| Compound | Symmetry | Case | Functional | Calculated band gap [eV] |
|---|---|---|---|---|
| CdZnGeO4 | Imma | on the lattice of CdZnSnO4 | GW (G₀W₀@r²SCAN) | 1.61 |